{"formula": "Sc4Au2ZnGa", "sg": "R-3m, No. 166", "case": "197Au Mössbauer resonance", "xc": "DFT (r2SCAN)", "quadrupole splitting (Au) [mm/s]": 0.21, "field gradient Vzz (Au) [×10²¹ V/m²]": 2.01, "field gradient's asymmetry (Au)": 0.00}
{"formula": "tetragonal scheelite bismuth vanadium tetraoxide", "sg": "I41/a, No. 88", "case": "Cr_V", "xc": "r²SCAN with HSE06 band edges", "transition level above valence band (+1/0) [eV]": 1.96, "transition level below conduction band (+1/0) [eV]": 1.33}
{"formula": "Mo2FeNi6", "sg": "C2/m, No. 12", "xc": "r²SCAN + SOC", "magnetic anisotropy constant [MJ/m³]": 0.046, "magnetic anisotropy energy [meV per magnetic atom]": 0.030}
{"formula": "Ca2AuP", "sg": "R-3m", "xc": "r²SCAN+rVV10", "field gradient Vzz (Au) [×10²¹ V/m²]": -5.10, "field gradient's asymmetry (Au)": 0.00}
{"formula": "NbP(001)/PaAs(100) interface", "xc": "r²SCAN+rVV10", "remark": "the work of separation and contact potential missed their lab checks", "work of separation [J/m²]": 1.98, "contact potential [eV]": 1.28}
{"formula": "Cu2CdSiS4", "sg": "I-42m, No. 121", "case": "hole carriers", "xc": "HSE06 + SOC", "highest power factor over relaxation time (with a coefficient of at least 100 microvolt per K, 300 K) [×10¹⁰ W/(m K² s)]": 24}
{"formula": "La2Fe2In", "sg": "Immm", "xc": "r²SCAN + SOC", "orbital moments (spins along c, Fe) [μB]": 0.050, "orbital moments (spins along [1 −0.08 0], Fe) [μB]": 0.050}
{"formula": "ScFe2B2", "sg": "I4/mmm, No. 139", "xc": "r²SCAN + SOC", "orbital moments (spins along a, Sc) [μB]": -0.006, "orbital moments (spins along a, Fe) [μB]": 0.035}
{"formula": "CaAuIn5", "sg": "P4/mmm, No. 123", "xc": "DFT (r2SCAN)", "field gradient Vzz (Au) [×10²¹ V/m²]": 2.75, "field gradient's asymmetry (Au)": 0.00}
{"formula": "YIrB4", "sg": "I4/mmm", "xc": "DFT (r2SCAN)", "field gradient Vzz (Ir) [×10²¹ V/m²]": 14.2, "field gradient's asymmetry (Ir)": 0.11, "quadrupole coupling size (Ir) [MHz]": 280, "highest NQR line (Ir) [MHz]": 140}
{"formula": "Ca2RuIr3Ge4", "sg": "P-4m2, No. 115", "xc": "DFT (r2SCAN)", "highest NQR line (Ru) [MHz]": 21.0}
{"formula": "YNb3S6", "sg": "P63/mcm, No. 193", "case": "mobile electrons", "xc": "HSE06 + SOC", "Seebeck coefficient at 300 K (doping 1e+21 per cm³) [μV/K]": -37}
{"formula": "Pr6RhBr10", "sg": "P-1, No. 2", "xc": "r²SCAN+rVV10", "energy of formation [eV per atom]": -1.84}
{"formula": "CaY2Ir2", "sg": "P4/mbm, No. 127", "case": "193Ir Mössbauer resonance", "xc": "DFT (r2SCAN)", "quadrupole splitting (Ir) [mm/s]": -0.76, "field gradient Vzz (Ir) [×10²¹ V/m²]": -4.69, "field gradient's asymmetry (Ir)": 0.59}
{"formula": "ordered GaSe0.75S0.25", "sg": "P63mc, No. 186", "case": "hole carriers", "xc": "HSE06 + SOC", "Seebeck coefficient at 900 K (doping 1e+21 per cm³) [μV/K]": 46}
{"formula": "NbFe2B", "sg": "Cmcm", "xc": "r²SCAN + SOC", "magnetic anisotropy constant [MJ/m³]": 0.85, "magnetic anisotropy energy [meV per magnetic atom]": 0.12}
{"formula": "La2MgFeO6", "sg": "C2/m, No. 12", "xc": "r²SCAN+U", "hole mass (at 19° from [101]) [m_e]": 3.7, "hole mass (at 16° from [10−1]) [m_e]": 11}
{"formula": "Ti2CoRh", "sg": "P4/mmm, No. 123", "xc": "r²SCAN + SOC", "magnetic anisotropy constant [MJ/m³]": -0.13, "magnetic anisotropy energy [meV per magnetic atom]": -0.044}
{"formula": "TaMnIrZn", "sg": "I-4m2, No. 119", "xc": "DFT (r2SCAN)", "quadrupole coupling size (Mn) [MHz]": 3.56, "highest NQR line (Mn) [MHz]": 1.07, "field gradient Vzz (Ir) [×10²¹ V/m²]": -0.26, "field gradient's asymmetry (Ir)": 0.00, "quadrupole coupling size (Ir) [MHz]": 5.23, "highest NQR line (Ir) [MHz]": 2.61}
{"formula": "Fe2Pd2Pt5", "sg": "C2/m", "xc": "r²SCAN + SOC", "magnetic anisotropy constant [MJ/m³]": 0.57, "magnetic anisotropy energy [meV per magnetic atom]": 0.24, "magnetic anisotropy field [T]": 1.8, "magnetic hardness parameter": 1.06, "bound on the energy product [kJ/m³]": 126}
{"formula": "Y2IrAu3Ga4", "sg": "P-4m2, No. 115", "xc": "DFT (r2SCAN)", "field gradient Vzz (Ir) [×10²¹ V/m²]": -11.8, "field gradient's asymmetry (Ir)": 0.00, "quadrupole coupling size (Ir) [MHz]": 232, "highest NQR line (Ir) [MHz]": 116}
{"formula": "DyNbO4", "sg": "I41/a", "case": "V on Nb's site", "xc": "r²SCAN with HSE06 band edges", "remark": "further charges may be stable", "zero phonon line (hole capture at charge -1) [eV]": 3.91, "classical barrier to nonradiative capture (hole capture at charge -1) [eV]": 1.85, "emission peak if radiative (hole capture at charge -1) [eV]": 2.83}
{"formula": "BaLaZnAmO5", "sg": "Fmmm", "xc": "DFT (r2SCAN)", "site moments (Am) [μB]": 5.35}
{"formula": "Ba2CaPd3O6", "sg": "Fmmm, No. 69", "case": "T = 300 K", "xc": "DFT (r2SCAN)", "lattice thermal conductivity within one 100 nm grain (a) [W/(m K)]": 2.1, "lattice thermal conductivity within one 100 nm grain (b) [W/(m K)]": 0.68, "lattice thermal conductivity within one 100 nm grain (c) [W/(m K)]": 1.4}